First-principles data

Within RPBE, N2H4 adsorbed on Mo(110), with half a layer of O in threefold hollows (2×1) (coverage 0.89 per nm², intact) is found to have a shortest N-Mo bond length between adsorbate and surface of 2.37 Å.
NH3 adsorbed on bare β-Mo2N(001) (coverage 0.69 per nm², intact) was studied in vdW-DF2 (remark: the surface is metastable, as it has a lower form), where its shortest N-Mo bond length between adsorbate and surface equals 2.34 Å.